Calculated properties

1. dinickel germanide [P6$_{3}$/mmc]: DFT-PBEsol average volume per atom 11.6 A^3/atom